Computed values

formula & case & functional & remark & result \\
\hline
3C-CSi & Crᵢ defect, q = +1, S = 5/2, without phonon–carrier scattering, n_def = 1×10²⁰ cm⁻³ & HSE06 (partly with r2SCAN force constants) + T-matrix and Boltzmann transport & the same calculation in r2SCAN missed its lab check on dopants that give free carriers; the defect's scattering is probably a little low; leaves out scattering by the defect's spin or reorientation; may not be converged in the phonon mesh & lattice thermal conductivity at 300 K (with only the defect's force-constant change, as if it had no mass) 321 W/(m K) \\
zinc-blende TeZn & Sb_{Te} defect, defect charge -1, carrier-phonon scattering not included & PBEsol (partly with r2SCAN force constants) + T-matrix and Boltzmann transport & the same calculation in r2SCAN missed its lab check on dopants that give free carriers; the defect's scattering is probably a little low; the change in the bonds probably reaches beyond the atoms calculated & lattice thermal conductivity at 300 K (1e17 defects/cm³) 21.6 W/(m K); lattice thermal conductivity at 300 K (1e18 defects/cm³) 21.6 W/(m K); lattice thermal conductivity at 300 K (1e19 defects/cm³) 21.5 W/(m K); lattice thermal conductivity at 300 K (1e20 defects/cm³) 20.4 W/(m K); lattice thermal conductivity at 300 K (1e21 defects/cm³) 14.9 W/(m K) \\